Simulation summary

Compound  Symmetry  Theory  Enthalpy of formation [eV/atom]  observed
orthorhombic HoBeB4  Cmmm, No. 65  DFT-r2SCAN  -0.50  -
MgSi3P2  I-4m2  DFT-r2SCAN  -0.27  -
hexagonal PbLa3TbSi3O13  P63, No. 173  DFT-r2SCAN  -3.35  -
monoclinic Sc4Se3S2  C2/m, No. 12  r2SCAN+rVV10  -2.05  -
tetragonal SrYNiO4  I4mm, No. 107  DFT-r2SCAN  -2.64  -
ZnAs2  P21/c  DFT-r2SCAN  -0.17  formation enthalpy -10 kcal/mol (298 K)
triclinic Bi2OF4  P-1, No. 2  r2SCAN+rVV10  -2.37  -
rhombohedral nitrogen trifluoride  R3m, No. 160  HSE06+D3  -0.51  -
monoclinic Ba2LaAuO6  C2/m, No. 12  DFT-r2SCAN  -2.26  -
monoclinic Pt2Cu4Zn  C2/m, No. 12  DFT-r2SCAN  -0.22  -
ZnSi6P2  I41/amd  DFT-r2SCAN  -0.14  -
orthorhombic GeSi2S6  Fdd2, No. 43  r2SCAN+rVV10  -0.63  -
triclinic K3Na3Ni4O8  P1, No. 1  DFT-r2SCAN  -1.39  -
tetragonal KTlIn2Se4  I422, No. 97  r2SCAN+rVV10  -0.89  -
NaLuCd2Te4  P-3m1  DFT-r2SCAN  -0.99  -
tetragonal LiSm9Ir4O24  I41, No. 80  DFT-r2SCAN  -2.63  -